{"compound": "reaction Ni(iPr-dad)2* → Ni(iPr-dad)* + iPr-dad* on Al/Ni-terminated NiAl(110) precovered with 7.3 CH3 per nm²", "system": "1.64 nm² cell, iPr-dad: 1,4-diisopropyl-1,4-diazabutadiene", "method": "optB88-vdW//rev-vdW-DF2", "remark": "the same calculation in rev-vdW-DF2 missed its lab check on clean surfaces' barriers", "activation barrier from the adsorbed reactant [eV]": 1.96, "energy of the transition state relative to the gas-phase reactant [eV]": 0.90}
{"compound": "the reaction Pt(CH2CHCH2)2(g) → Pt(s) + 2 CH2CCH2(g) + H2(g)", "method": "r2SCAN+rVV10//rev-vdW-DF2", "remark": "this method missed its lab check, putting depositions too far uphill", "electronic reaction energy [eV]": 2.03, "reaction free energy with each gas at 1 bar (200 °C) [eV]": 0.21, "reaction free energy with each gas at 1 bar (300 °C) [eV]": -0.10, "reaction free energy with each gas at 1 bar (400 °C) [eV]": -0.41}
{"compound": "Co substituting for Al at the Σ11 (113)[1-10] symmetric tilt grain boundary in L12 Al3Sc", "system": "substituting for Al 2.5 Å from the boundary plane, one solute atom per 1.11 nm²", "method": "r2SCAN", "remark": "not checked against measurements", "segregation energy from a substitutional site in bulk Al3Sc (negative if bound) [eV]": 0.20}
{"compound": "ordered Mg0.125Zn0.875Se", "space_group": "F-43m", "system": "yttrium atom occupying a magnesium lattice site, chemically ordered alloy", "method": "HSE06", "remark": "this method missed its lab check", "highest stable charge [e]": 1, "lowest stable charge [e]": 0.00}